1. B2 Ta3 in Cmmm, #65: r²SCAN formation energy -0.7 eV/atom